Calculated properties

formula	space group	method	interband ε2 (0.5 eV)	interband ε2 (0.75 eV)	interband ε2 (1 eV)	interband ε2 (1.25 eV)	interband ε2 (1.5 eV)	interband ε2 (2 eV)
monoclinic Pd8SbTe2	C2/m	r2SCAN	45	35	29	25	24	16